DFT results

Q: What does LDA give for the (11-20) TlKO2 surface (space group R-3m, rhombohedral) (5.2-Å-thick slab)?
A: The calculated band gap is 1.51 eV.

Q: What does TM give for PdZnAu5W (space group Fmm2, orthorhombic)?
A: The calculated band gap is 0.00 eV.

Task: estimate the HSE06 result for the (110) InAgCa2 surface (space group Fm-3m, cubic) (10.5-Å-thick slab).
Answer: calculated band gap 0.00 eV

Task: estimate the HSE06 result for the (100) In2Au2Ca surface (space group I4/mmm, tetragonal) (6.5-Å-thick slab).
Answer: calculated band gap 0.00 eV

Task: estimate the BEEF-vdW result for Tl2GaHf (space group Fmmm, orthorhombic).
Answer: calculated band gap 0.00 eV

Q: What does r2SCAN+D3(BJ)-ATM give for the (110) CuAu surface (space group I41/amd, tetragonal) (12.0-Å-thick slab)?
A: The calculated band gap is 0.00 eV.

Q: What does HSE06+D3(BJ) give for Zr2VSe6 (space group C2/m)?
A: The calculated band gap is 0.00 eV.

Q: What does HSEsol give for InAl4As3Sb2 (space group C2)?
A: The calculated band gap is 1.74 eV.

Task: estimate the HSEsol result for Cu3O (space group P-31m, trigonal).
Answer: calculated band gap 0.00 eV

Task: estimate the HSE06 result for the (110) surface of Mn2Au3Al (space group P4mm) (9.5 Å film).
Answer: calculated band gap 0.00 eV

Q: What does HSE06 give for PtAgCu2 (space group P4/mmm)?
A: The calculated band gap is 0.00 eV.

Q: What does HSEsol give for the (110) GaPtV surface (space group I4mm, tetragonal) (3.9-Å-thick slab)?
A: The calculated band gap is 0.00 eV.